Formula & Space group & Case & Theory & Remark & Result \\
\hline
AlN(10-10) passivated with one NH$_{2}$ group on every outermost Al and one H atom on every outermost N & - & gain peak (mostly the symmetric N-H stretch of weakly hydrogen-bonded NH2 bonded to Al; the lower in wavenumber of 2 such) in the infrared difference spectrum (after less before, reacting groups only, field normal to the surface, 20 cm-1 line width) of the step N-H* + MoO2Cl2 → N-MoO2Cl* + HCl, simulation cell of 0.9 nm² & r2SCAN+rVV10 & the product may have lower forms & vibrational frequency in the harmonic approximation 3434 1/cm \\
otherwise Cl-passivated Si(001)-(2×1) surface & - & band of the Si-Se stretch of SeH bonded to Si (mixed with the motion of the slab's own bonds; one mode per cell) at the reacting site after the step H2Se(g) → SeH* + H* (at the two atoms of one dimer (bare Si and bare Si)), simulation cell of 2.4 nm² & rev-vdW-DF2 & the product may have lower forms & vibrational frequency in the harmonic approximation 420 1/cm \\
α-cristobalite SiO2(101) with 4.9 NH2 per nm² & - & band of the rock of CH2 bonded to C and N (mixed with the rock of CH3 bonded to C; the lower in wavenumber of 2 such; one mode per cell) at the reacting site after the step N-H* + Hf(NEtMe)4 → N-Hf(NEtMe)3* + HNEtMe, 1.6 nm² cell & PBEsol & such values missed their lab check in r2SCAN+rVV10; one of several forms of this termination; the product may have lower forms & vibrational frequency in the harmonic approximation 773 1/cm \\
β-Si$_{3}$N$_{4}$(0001) functionalized with NH$_{2}$ at 6.0/nm² and NH at 6.0/nm² & - & band of the symmetric N-H stretch of weakly hydrogen-bonded NH2 bonded to Si (2 modes per cell) at the reacting site before the step N-H* + SiH3(NiPr2) → N-SiH3* + HNiPr2, simulation cell of 1.5 nm² & PBEsol & such values missed their lab check in r2SCAN+rVV10 & intensity-weighted average harmonic wavenumber 3368 1/cm \\
clean Ru(0001) surface & - & band of the antisymmetric Ru-O stretch of O bonded to C and three Ru (mixed with the skeletal bend at Ru bonded to O and 9 Ru; 2 modes per cell) at the reacting site before the step OMe* + H* → MeOH (earlier: MeOH dissociates at a bond to H), simulation cell of 1.0 nm² & rev-vdW-DF2 & such values missed their lab check in r2SCAN+rVV10 & intensity-weighted average harmonic wavenumber 327 1/cm \\
α-Al2O3 & R-3c & C on O's site, charge 0, C2 symmetry, local vibrational mode: the only one & PBEsol at r2SCAN's lattice & its lab check passed, but had no case like this; may lie within the host's longitudinal optical band & vibrational frequency in the harmonic approximation 899 1/cm \\
monoclinic HfO2 & P21/c & Si on Hf's site next to Ti on Hf's site, charge 0, C1 symmetry, local vibrational mode: the 2nd highest of 2, mainly a stretch of O-Si & HSE06 at r2SCAN's lattice & its lab check passed, but had no case like this; may lie within the host's longitudinal optical band & vibrational frequency in the harmonic approximation 866 1/cm \\
bare GaAs(110) & - & band of the Ga-Cl stretch of Cl bonded to Ga (one mode per cell) at the reacting site after the step HfCl4 → HfCl3* + Cl*, simulation cell of 1.4 nm² & r2SCAN+rVV10 & the product may have lower forms & vibrational frequency in the harmonic approximation 364 1/cm \\